Simulation summary

Calculations on a Se vacancy with added 2 F (charge -1; spin moment 1 μB; 1.3 Å into the monolayer WSe2 from the interface; nearest its centre are F at 1.0 Å, F at 1.4 Å and W at 2.8 Å) in a stack of amorphous HfO2 on monolayer WSe2 with PBEsol on HSE06+D3(BJ) geometries (remark: atoms' shifts narrowly missed their lab check; one small model of the interface) yield a defect-induced initial-state ΔE_B(Se 3d) for one atom at a distance of 3.2 Å from the defect center of -0.19 eV, a defect-induced initial-state ΔE_B(Se 3d) for one atom at a distance of 3.3 Å from the defect center of -0.06 eV, an initial-state ΔBE(O 1s) due to the defect (single atom, lower ΔBE of 2 site types 3.4 Å from defect center) of -0.43 eV, a defect-induced ΔE_B(O 1s) (initial state, one atom 3.4 Å from the defect center, higher of 2 distinct values there) of -0.28 eV, a defect-induced initial-state ΔE_B(Se 3d) for one atom at a distance of 3.5 Å from the defect center of -0.09 eV and a defect-induced initial-state ΔE_B(Se 3d) for one atom at a distance of 3.6 Å from the defect center of -0.06 eV.